Calculated properties

Interstitial hydrogen adjacent to an yttrium dopant on a titanium site in anatase titanium dioxide (charge +1, spin 1/2, about Cs symmetry, nucleus: Ti with 6 O at 1.83 to 2.13 Å, 2.13 Å from the atom with the most spin) was studied in DD-PBE0 on HSE06 geometries (remark: a lower, rearranged state exists), where its isotropic ⁴⁷Ti hyperfine coupling a equals 2.56 MHz, its axial ⁴⁷Ti hyperfine coupling b (A∥ = a + 2b) equals -0.13 MHz, its quadrupole coupling eQVzz/h of ⁴⁷Ti equals 29.3 MHz and its net spin on the atom (in its Voronoi cell) equals -0.019 electrons.